compound  symmetry  case  theory  remark  result
AgLiWO4  No. 82  -  LDA  -  calculated bandgap energy 2.46 eV
Cd3PbS2Te2  No. 160  -  HISS+SOC  -  calculated bandgap energy 0.99 eV
FeCSi  C2/m  -  PBEsol  not the ground state  magnetization M 0.14 Bohr magnetons per atom
CsIrF6  R-3m  -0.75% uniaxial strain along [0001]  r2SCAN  -  average volume per atom 18.1 A^3/atom
Hg2BiSbO6  No. 148  -  WC  -  calculated bandgap energy 1.36 eV
Mo2O2ICl7  No. 1  -1.5% (100) biaxial strain  TPSSh  -  calculated bandgap energy 1.16 eV
ordered Zr0.25Ti0.75S2  No. 166  -  HSE06+D3(BJ)  -  calculated minimum direct band gap 0.777 eV
TiCu6Al6  No. 71  -  r2SCAN  -  calculated bandgap energy 0.00 eV
TaNiB  No. 63  at p = 2 GPa  PBEsol  -  N(E) within ~0.2 eV of EF 0.345 states/eV per atom
Ba4SiBr4  No. 12  with the lattice vectors of Ba4SiCl4  HSE06  -  calculated bandgap energy 0.51 eV
Cu4P3S4  No. 2  -2.4% (001) biaxial strain  HSE06  -  calculated minimum direct band gap 2.275 eV
HfPdNi2Si4  No. 6  ε_[001] = -2.4%, uniaxial  LDA  -  N(E) within ~0.2 eV of EF 0.399 states/eV per atom